Calculations on Zn5Ga4Al2 (C2/m) with DFT-r2SCAN yield an average volume per atom of 16.4 A^3/atom.

Calculations on Na3Ca2RuO6 (C2/m) with DFT-r2SCAN yield an average volume per atom of 12.5 A^3/atom.

With DFT-r2SCAN, we obtain for Ti2WRh9 (P4/mmm) an average volume per atom of 14.0 A^3/atom.

Calculations on RhGa2Ge (Cmcm) with DFT-r2SCAN yield an average volume per atom of 16.1 A^3/atom.

Calculations on TiPt3Zn2 (P-3m1) with DFT-r2SCAN yield an average volume per atom of 14.7 A^3/atom.

Calculations on CsLiNpO3 (Cmcm) with DFT-r2SCAN yield an average volume per atom of 17.4 A^3/atom.

With r²SCAN+U, we obtain for KBaUCl6 (P-31c) an average volume per atom of 36.0 A^3/atom.

Calculations on C12H14N2O6P2Zn (P-1) with r²SCAN+rVV10 yield an average volume per atom of 9.4 A^3/atom.